Calculations on an extra Y atom in amorphous silicon oxycarbide with 9% C and no H (charge +1, mean over cells) with PBEsol on r2SCAN geometries (remark: not checked against measurements; the glass is a bond-switching model; charge or spin leaves the guest in some cells; an electronic state is unsure; a lower path may be missing) yield an activation barrier for moving 10 Å from the ground-state site of 3.30 eV.
Calculations on an extra Mo atom in amorphous MgAl2O4 (charge 0, mean over cells) with r2SCAN+rVV10 on r2SCAN geometries (remark: not checked against measurements; a learned potential made the glass; charge or spin leaves the guest in some cells; an electronic state is unsure; a lower path may be missing) yield an activation barrier for moving 10 Å from the ground-state site of 3.39 eV.
With r2SCAN+rVV10 on r2SCAN geometries, we obtain for an isolated Sb atom dissolved in sp²-bonded a-BN (charge 0, mean over cells) (remark: not checked against measurements; the glass is a bond-switching model; the guest binds to a flaw of the glass in some cells; a lower path may be missing; the glass settles at the lowest site, which raises the barrier; may be too low, as a lower state was found) an activation barrier for moving 10 Å from the ground-state site of 4.35 eV.
With PBEsol on r2SCAN geometries, we obtain for interstitially incorporated Mo in amorphous Al3O3N (charge 0, mean over cells) (remark: not checked against measurements; a learned potential made the glass) an activation barrier for moving 10 Å from the ground-state site of 3.27 eV.
With r2SCAN+rVV10 on r2SCAN geometries, we obtain for an extra Tl atom in fluorosilicate glass (SiOF) with 7% F (charge +1, mean over cells) (remark: not checked against measurements; the glass is a bond-switching model) an activation barrier for moving 10 Å from the ground-state site of 1.11 eV.
With HSE06 on r2SCAN geometries, we obtain for interstitially incorporated Co in amorphous Al3O3N (charge 0, mean over cells) (remark: not checked against measurements; a learned potential made the glass; a lower path may be missing; charge or spin leaves the guest in some cells; an electronic state is unsure) an activation barrier for moving 10 Å from the ground-state site of 1.86 eV.
With DD-PBE0 on r2SCAN geometries, we obtain for an added cobalt atom in amorphous SiOₓ at x = 1.5 (charge +1, mean over cells) (remark: not checked against measurements; the glass is a bond-switching model; an electronic state is unsure) an activation barrier for moving 10 Å from the ground-state site of 1.37 eV.
Calculations on an extra Ni atom in amorphous GeSe (charge +1, mean over cells) with HSE06 on r2SCAN geometries (remark: not checked against measurements; a learned potential made the glass; charge or spin leaves the guest in some cells) yield an activation barrier for moving 10 Å from the ground-state site of 0.99 eV.